cubic BaSnO3 (Pm-3m) was studied in AM05 (remark: doubtful: the gap is so narrow that the bands may be inverted), where its electron effective mass m* equals 0.10 m_e. In experiments on BaSnO3 (cubic perovskite, Pm-3m), the electron mass is 0.36 m_e (film, 7.6e+20 carriers per cm³, degenerate n-type, raised by nonparabolicity).

Within PBEsol, Ga2PAs (P3m1) (at the lattice parameters of Al2PAs) is found to have an electron effective mass m* of 0.14 m_e.